{"formula": "NbMnRu2", "sg": "P4/mmm", "xc": "hybrid DFT (HSE06)", "lowest optical phonon at the zone centre (negative if imaginary) [cm⁻¹]": 142.2}
{"formula": "Mg4Hg3S6Se", "sg": "R3m", "case": "at 1 GPa", "xc": "PET-OMat-S (machine-learned potential)", "remark": "without LO-TO splitting", "highest zone-center phonon frequency [cm-1]": 377}